Calculated properties

Nb10Ge7 in P-31m, (10-10) surface, 13.4 Å film by r²SCAN+rVV10 → density of states within about 0.2 eV of the Fermi level 0.624 states/eV per atom
C₂NbTa in No. 141, (001)-oriented surface, 11.1 Å film by PBEsol → density of states within about 0.2 eV of the Fermi level 0.354 states/eV per atom
Co₂Cu₂In₃Sb₃ in No. 156, (11-20)-oriented surface, 6.2 Å film by BEEF-vdW → density of states within about 0.2 eV of the Fermi level 0.485 states/eV per atom
V6Mo, (100) film, about 9 Å thick ({332} on the underlying cubic axes), with Nb for the outermost V by PBEsol → density of states within about 0.2 eV of the Fermi level 1.319 states/eV per atom
IrOSc₃ in No. 167, (10-10)-oriented surface, 7.0 Å film by PBEsol → density of states within about 0.2 eV of the Fermi level 0.804 states/eV per atom
Co₂Ni₇Pt₂ in No. 12, (110)-oriented surface, 9.7 Å film by optPBE-vdW → density of states within about 0.2 eV of the Fermi level 1.360 states/eV per atom, spin polarisation near the Fermi level -68.86 %, largest spin moment on one atom 1.980 μB
WPtAu in P4/nmm, (100) surface, 4.2 Å film by r²SCAN+SOC (remark: doubtful) → density of states within about 0.2 eV of the Fermi level 0.721 states/eV per atom
praseodymium oxysulfide in No. 164 by MVS → density of states within about 0.2 eV of the Fermi level 0.644 states/eV per atom, spin polarisation near the Fermi level 100 %, largest spin moment on one atom 1.860 μB
AgCuGe₂La in No. 119, (100)-oriented surface, 8.5 Å film by r²SCAN+D3(BJ)-ATM+SOC → density of states within about 0.2 eV of the Fermi level 0.474 states/eV per atom
Cu₄Ga₄Sr in No. 87, (101)-oriented surface, 7.9 Å film by BEEF-vdW → density of states within about 0.2 eV of the Fermi level 0.428 states/eV per atom
UGe3 in Pm-3m, (111) surface, 9.6 Å film by PBEsol+SOC → density of states within about 0.2 eV of the Fermi level 1.685 states/eV per atom
CuMgPdZr in No. 216, (110)-oriented surface, 11.3 Å film by PBEsol (remark: doubtful) → density of states within about 0.2 eV of the Fermi level 0.771 states/eV per atom
AsAuC₂Mn₄ in No. 187 by PBEsol → density of states within about 0.2 eV of the Fermi level 0.479 states/eV per atom, spin polarisation near the Fermi level -44.84 %, shear modulus (Hill average) 88.62 GPa, Young's modulus (Hill average) 232.2 GPa, elastic constant C11 319.6 GPa, elastic constant C12 131.4 GPa
Ti8Nb in I4/mmm, (110) surface, 12.3 Å film by vdW-DF3-opt1 → density of states within about 0.2 eV of the Fermi level 1.984 states/eV per atom
CaPdAgSi2 in I-4m2, (100) surface, 6.3 Å film by rMS-RPBEl (remark: doubtful) → density of states within about 0.2 eV of the Fermi level 0.604 states/eV per atom
Ca₂MgNi₂ in No. 71, (100)-oriented surface, 6.2 Å film by vdW-DF-cx (remark: doubtful) → density of states within about 0.2 eV of the Fermi level 0.586 states/eV per atom
PdPt₄Ru in No. 123, (110)-oriented surface, 3.9 Å film by r²SCAN (remark: doubtful) → density of states within about 0.2 eV of the Fermi level 1.292 states/eV per atom
LaO₃ in No. 63 by r²SCAN → density of states within about 0.2 eV of the Fermi level 0.158 states/eV per atom
Au₃Mg₂Ti in No. 123, (101)-oriented surface, 6.0 Å film by LDA (remark: doubtful) → density of states within about 0.2 eV of the Fermi level 0.646 states/eV per atom, spin polarisation near the Fermi level -1.52 %
CMoNbRu in No. 187 by PBEsol → density of states within about 0.2 eV of the Fermi level 0.590 states/eV per atom, shear modulus (Hill average) 120.0 GPa, Young's modulus (Hill average) 314.7 GPa, elastic constant C11 466.5 GPa, elastic constant C12 162.9 GPa, elastic constant C13 186.3 GPa
Ba₂NiO₄ in No. 139 by r²SCAN+rVV10 → density of states within about 0.2 eV of the Fermi level 0.885 states/eV per atom
Bi₂PdY in No. 129, (101)-oriented surface, 8.2 Å film by LDA → density of states within about 0.2 eV of the Fermi level 0.671 states/eV per atom
TaZn₄Zr₅ in No. 123 by PBEsol → density of states within about 0.2 eV of the Fermi level 0.691 states/eV per atom, shear modulus (Hill average) 36.28 GPa, Young's modulus (Hill average) 98.82 GPa, elastic constant C11 140.4 GPa, elastic constant C12 122.7 GPa, elastic constant C13 102.8 GPa
O₆Rh₂W in No. 136, (001)-oriented surface, 13.5 Å film by BLYP → density of states within about 0.2 eV of the Fermi level 0.436 states/eV per atom
Ag₂SrZn in No. 166, (11-20)-oriented surface, 9.1 Å film by PBEsol → density of states within about 0.2 eV of the Fermi level 0.387 states/eV per atom
Ir₂Sn₃ in No. 15, (110)-oriented surface, 10.3 Å film by HSE12 → density of states within about 0.2 eV of the Fermi level 0.332 states/eV per atom
LaPdRuSi₂ in No. 119, (100)-oriented surface, 10.3 Å film by vdW-DF2 → density of states within about 0.2 eV of the Fermi level 0.523 states/eV per atom
Ag₄Al₂La in No. 139 by MS-B86bl → density of states within about 0.2 eV of the Fermi level 0.389 states/eV per atom
Al₄Cr₃ in No. 139 by MVS → density of states within about 0.2 eV of the Fermi level 0.402 states/eV per atom, spin polarisation near the Fermi level -10.51 %, largest spin moment on one atom 2.373 μB
Ca4Al2N in I41/amd, (110) surface, 5.1 Å film by HSE06 → density of states within about 0.2 eV of the Fermi level 0.542 states/eV per atom
V3Co7 in C2/m, (100) surface, 6.2 Å film by PBEsol (remark: doubtful) → density of states within about 0.2 eV of the Fermi level 0.728 states/eV per atom, spin polarisation near the Fermi level -38.03 %, largest spin moment on one atom 1.100 μB
InPd₂Y₂ in No. 127, (100)-oriented surface, 15.3 Å film by HSE06 (remark: doubtful) → density of states within about 0.2 eV of the Fermi level 0.468 states/eV per atom